First-principles data

[r²SCAN] Ba₂SrAg₃O₆ (P4/mmm, #123): ε″ (interband, 0.5 eV) = 6.7, ε″ (interband, 0.75 eV) = 1.6, ε″ (interband, 1 eV) = 3.8, ε″ (interband, 1.25 eV) = 5.0, ε″ (interband, 1.5 eV) = 4.6, ε″ (interband, 2 eV) = 1.6
[r²SCAN] Pd8AlGe2 (C2/m): ε″ (interband, 3 eV) = 10, ε″ (interband, 5 eV) = 6.5